Computed values

## rock-salt ScS (space group Fm-3m), +1.5% biaxial strain in the (110) plane
GGA-PBE results
minimum optical phonon frequency ω_min at the Γ point (imaginary modes negative): 273.3 cm^-1